First-principles data

| Crystal | Space group | Method | Remark | Result |
|---|---|---|---|---|
| Cu(NO3)2 | P21/c | r2SCAN | - | density ρ 2.37 g/cc; energy relative to the most stable decomposition products 29 meV atom⁻¹; cohesive energy per atom 3.73 eV/atom |
| tetragonal TlAuI2 | I41/amd | r2SCAN | - | density ρ 7.02 g/cc; energy relative to the most stable decomposition products 107 meV atom⁻¹; cohesive energy per atom 2.31 eV/atom |
| monoclinic NaCo4F10 | C2/c | r2SCAN+U | - | average volume per atom 11.8 Å³ per atom |
| orthorhombic MgB7 | Imma | diffusion Monte Carlo on cohesion (with LDA's fixed nodes, against r2SCAN) | - | cohesive energy correction ΔE_coh from diffusion quantum Monte Carlo -0.20 eV/atom |
| orthorhombic Sc3Fe4AlGe | I212121 | r2SCAN | the magnetic order is undecided | total magnetic moment per atom 0.00 μB/atom |
| triclinic Pb3(PF6)F5 | P1 | r2SCAN+rVV10 | - | calculated smallest direct gap 5.53 eV |
| monoclinic RbAuBr3 | C2/m | r2SCAN+rVV10 | - | density ρ 5.33 g/cc; energy relative to the most stable decomposition products -8 meV atom⁻¹; cohesive energy per atom 2.76 eV/atom |
| monoclinic Lu(OH)Cl2 | C2/m | r2SCAN+D4 | - | average volume per atom 21.5 Å³ per atom |